SrAl2ZrO6 [Imm2], P = 1.5 GPa by PBE0@PBE -> calculated lowest direct bandgap 6.189 eV
HfVWC2 [R3m] by RPBE -> electronic DOS in a window of about ±0.2 eV centered on the Fermi energy 0.318 states/eV per atom
Bi2RuFeO6 [C2/m], P = 3 GPa by HSE03 -> largest local spin magnetic moment μ_spin 4.181 μ_B
MoPt [P-6m2], -1% biaxial strain parallel to (0001) by MEAM (force field) -> volume per atom 14.8 A^3/atom
clinopyroxene magnesium metagermanate by DFT (PBE) -> d_min(Mg–first shell) 2.040 angstrom, d_max from Mg to its first coordination shell 2.239 angstrom
CrB-type CuZr by PET-MAD-S 1.6 (machine-learned potential) -> volume per atom 17.5 A^3/atom
rubidium cadmium tribromide (RbCdBr3) [Pm-3m] by DFT (r2SCAN) -> m_e* 0.19 m0
CsW2O6 [Fd-3m], -4.5% biaxial strain in the (001) plane by DFT (PBEsol) -> volume per atom 14.5 A^3/atom